Calculated properties

At the BEEF-vdW level, Cu2Au3 (space group #164) shows a density of electronic states g(E) within roughly 0.2 eV on either side of the Fermi level of 0.328 states/eV per atom.
According to r2SCAN+rVV10, VSb3Te8 (space group #166) has a density of electronic states g(E) within roughly 0.4 eV on either side of the Fermi level of 0.532 states/eV per atom, a spin polarization ratio near the Fermi energy of 5.97 % and a maximum local spin moment of 1.850 μB.
At the DFT (r2SCAN) level, Zn4FeSc2Ge2 (space group #139) (on the lattice of Sc2FeAl4Ge2) shows a K0 of 92 GPa.
According to EAM (force field), MoTi3 (space group #71) has a V/N of 17.1 Å³ per atom.
According to DFT-PBEsol, Al2Cu6Ni3Ir (space group #156) has a density of electronic states g(E) within roughly 0.4 eV on either side of the Fermi level of 0.534 states/eV per atom.
At the vdW-DF-cx level, InMg2SbN4 (space group #31) (remark: doubtful: it includes the strain energy of another functional's geometry) shows a ΔHf of -0.47 eV per atom.
According to DFT-PBEsol, Co2Pd2Ni (space group I4mm) has a V/N of 12.2 Å³ per atom.
At the DFT (r2SCAN) level, Sn3Si3C8 (space group R3m) shows a V/N of 12.2 Å³ per atom.
At the PBEsol+DMFT level, paramontroseite vanadium dioxide (+1% uniaxial strain along [001]) shows a computed E_gap of 0.00 eV. Experiment gives unstrained VO2 (monoclinic, P21/c) a band gap of 0.7 eV (low-temperature semiconducting phase).
According to r2SCANh, MgCd3Te4 (space group P-4m2) (on the lattice of MgZn3Te4) has a computed lowest direct bandgap of 2.688 eV.
According to rigid-ion Morse (force field), geikielite (magnesium metatitanate) (-4.5% uniaxial strain along [0001], other dimensions held) has an energy relative to the unstrained structure of 19.28 meV/atom and a uniaxial stress (+ tensile, − compressive) of -13.44 GPa.
According to hybrid DFT (HSE06), Ni2Co9Fe (space group #156) has a V/N of 11.9 Å³ per atom.
According to DFT (LDA), CoTiSi (space group #189) has a density of electronic states g(E) within roughly 0.2 eV on either side of the Fermi level of 0.724 states/eV per atom.
At the SevenNet-0 (machine-learned potential) level, CuAgAl2Te4 (space group P1) (+1% biaxial strain in the (001) plane) shows an energy relative to the unstrained structure of 1.127 meV/atom and a mean biaxial stress (tension positive) of 0.609 GPa.
At the DFT-PBEsol level, CoPrSi (space group #129) shows a computed E_gap of 0.00 eV.
At the DFT (r2SCAN) level, CuPt3Ge6 (space group #166) shows a density of electronic states g(E) within roughly 0.2 eV on either side of the Fermi level of 0.311 states/eV per atom.
According to HSE06+D3, C3H5ClN2S (space group #14) has a computed E_gap of 5.43 eV.
At the rVV10 level, C4H9As7 (space group #11) shows a V/N of 15.7 Å³ per atom.
At the HSE12s level, CuAg7 (space group #123) shows a density of electronic states g(E) within roughly 0.2 eV on either side of the Fermi level of 0.232 states/eV per atom.
At the r2SCAN+rVV10 level, Al6Mn (space group #63) (-1.6% uniaxial strain along [010]) shows a V/N of 14.8 Å³ per atom.
At the vdW-DF2 level, Fe2AlGe (space group Fmm2) (remark: doubtful: it includes the strain energy of another functional's geometry) shows a ΔHf of 0.00 eV per atom.
At the HSE06+D3 level, C2F6Se (space group #11) (at 4.5 GPa) shows an a of 5.441 Å, a cell parameter along the b axis of 7.199 Å, a c-axis lattice parameter of 5.531 Å, a volumetric mass density of 3.352 g cm⁻³, a nearest-neighbor distance averaged over all atoms of 1.477 Å and a minimum first-shell distance around C of 1.333 Å.
At the DFT-PBEsol level, Hg2MgSSe2 (space group #36) shows an aggregate shear-wave velocity VS of 1.513 km/s and a Debye temperature from elastic constants of 169.9 K.
At the rVV10 level, CH7P7S4 (space group #7) shows a V/N of 17.9 Å³ per atom.